Calculated properties

With r2SCAN, we obtain for Y2Pt5Cu2Ga (No. 127) a theoretical band gap with SOC of 0.00 eV.

Calculations on Na4Mn3PaSe8 (R-3m) with r2SCAN yield a theoretical band gap with SOC of 0.00 eV.

With HSE06, we obtain for AgSbTe (No. 12) a theoretical band gap with SOC of 0.00 eV.

Calculations on La2Cu2Au3 (No. 63) with r2SCAN yield a theoretical band gap with SOC of 0.00 eV.

With r2SCAN, we obtain for TiWP2 (No. 44) a theoretical band gap with SOC of 0.00 eV.

Calculations on AcCmN2 (No. 166) with r2SCAN yield a theoretical band gap with SOC of 0.00 eV.

Calculations on AuBi (Cmcm) with r2SCAN yield a theoretical band gap with SOC of 0.00 eV.

Calculations on AgPd2AuO4 (No. 10) with r2SCAN yield a theoretical band gap with SOC of 0.00 eV.

With HSE06, we obtain for La3Sn2O (Pnma) a theoretical band gap with SOC of 0.00 eV.

Calculations on Zr3Ir7Si4 (No. 12) with r2SCAN yield a theoretical band gap with SOC of 0.00 eV.

Experiment gives YbPd2Si2 (I4/mmm) a band gap of 0 eV (ThCr2Si2 type, a metal, no gap). With r2SCAN, we obtain for YbPd2Si2 (I4/mmm) a theoretical band gap with SOC of 0.00 eV.

With HSE06, we obtain for Y8GeTe3Se3 (No. 166) a theoretical band gap with SOC of 0.00 eV.